Simulation summary

| Formula | Symmetry | Functional | Remark | Result |
|---|---|---|---|---|
| C14H12ClNO3S | P-1 | r2SCAN+rVV10 shifted to the HSE06 gap | - | static index of refraction (electronic only) 1.77; electronic contribution to the dielectric constant 3.15; n(589 nm) 1.82; Δn(λ → ∞) 0.227; birefringence value (Δn) at λ = 589 nm 0.259; constringence 24 |
| LiTlHPO3 | C2 | r2SCAN+rVV10 | - | hole effective mass along c 1.5 m0; effective mass of holes in the b direction 2.5 m0; hole effective mass perpendicular to the bc plane 7.6 m0 |
| C14H12O8S4 | P-1 | r2SCAN+rVV10 | - | single-crystal elastic constant C44 6.2 GPa; single-crystal elastic constant C55 10.4 GPa; single-crystal elastic constant C66 13.6 GPa; single-crystal elastic constant C14 -2.6 GPa; single-crystal elastic constant C15 -3.2 GPa; single-crystal elastic constant C16 12.5 GPa |
| AcDy$_{2}$Te$_{6}$Tl$_{3}$ | C2/m | r2SCAN+rVV10 shifted to the HSE06 gap | - | index of refraction for b-polarized light (589 nm) 3.38; index of refraction at 589 nm along a principal axis tilted 8° from a 3.38; refractive index (589 nm, nearly ⊥ ab plane) 3.45 |
| Sr5Al9 | R-3m | r²SCAN | - | Sr 4d partial density of states at the Fermi level per eV per Sr atom 0.42; Al 3p partial density of states at the Fermi level per eV per Al atom 0.33 |
| CuLiNb$_{2}$O$_{6}$ | R3 | r²SCAN | - | minimum niobium–oxygen bond distance d$_{min}$ 1.88 angstrom; minimum copper–oxygen bond distance d$_{min}$ 1.98 angstrom; minimum lithium–oxygen bond distance d$_{min}$ 2.04 angstrom |
| AgCa$_{2}$Te$_{4}$Y | P2/m | HSE06 | - | theoretical minimum direct band gap 1.51 eV; theoretical band gap including spin-orbit coupling 1.04 eV; theoretical E$_{g}$^dir (with SOC) 1.21 eV |
| La$_{2}$Pd$_{6}$Si | Immm | r²SCAN | elastically unstable | single-crystal elastic constant C44 -9.3 GPa; single-crystal elastic constant C55 6.4 GPa; single-crystal elastic constant C66 39.0 GPa |